Computed values

Q: What does DFT-r2SCAN give for AlAuMg₂ [P6₃/mmc, #194]?
A: The average interband dielectric loss factor ε″ over the 800–2500 nm band is 8.0.